HISS gives nitrogen substituting for oxygen in amorphous InGaZnO4 (Fermi level at the conduction band minimum, against ½N2 and ½O2) (remark: a learned potential made the glass; not checked against measurements, and a related check on crystals missed; a single hole may be bound too weakly) a formation energy standard deviation among defect sites, charge 0 of 0.24 eV.